Hf6ZrTi2 (P6/mmm) | r2SCAN meta-GGA | reflectance (450 nm): 55 % | reflectance (550 nm): 58 % | reflectance (633 nm): 55 % | reflectance (650 nm): 55 %
Rh6CuIn5 (No. 65) | r2SCAN meta-GGA | colour CIELAB (L*): 78 | colour CIELAB (a*): 0.00 | colour CIELAB (b*): 5 | colour CIELAB (C*): 5
RbInS2 (No. 140) | r2SCAN+rVV10 shifted to the HSE06 gap | refractive index at 589 nm (across c): 2.18 | refractive index at 589 nm (along c): 2.38
Mg4Pt2GaSi (P-6m2) | r2SCAN meta-GGA | shear modulus: 65.0 GPa | Young's modulus: 161 GPa | Poisson ratio: 0.24 | density: 7.03 g/cm³ | hydrostatic bulk modulus: 99.0 GPa | universal anisotropy index: 0.24
Ti3PtC (No. 167) | r2SCAN meta-GGA | permittivity at 633 nm (ε1): 8.7 | permittivity at 633 nm (ε2): 14
elpasolite Cs2NaUCl6 | r2SCAN+U | other spins edge below the valence band top: 3.36 eV | other spins edge above the conduction band bottom: 0.18 eV
FeIr2 (No. 139) | r2SCAN meta-GGA | bulk modulus: 278 GPa
CaMg2Al2 (I4/mmm) | r2SCAN meta-GGA | formation energy: -0.12 eV/atom